Compound & Case & Method & Remark & Quadrupole coupling C_Q of ²H [MHz] & Field-gradient asymmetry η \\
\hline
amorphous InGaZnO4 of low density (4.75 g/cm³) & H atom (neighbours Zn at 1.78 Å (which has 3 O), In at 1.97 Å (5 O), Zn at 1.97 Å (3 O); nearest O at 2.72 and 2.74 Å) at an O vacancy holding one H (charge +1; as H on metal; the missing O was bonded to 1 In and 3 Zn; nearest metals Zn at 1.9 Å, In at 1.9 Å, Zn at 2.0 Å, Zn at 3.1 Å and Zn at 3.2 Å) & LAK on r²SCAN geometries & such values missed their lab check, which had only other elements; a learned potential made the glass & -0.040 & 0.82 \\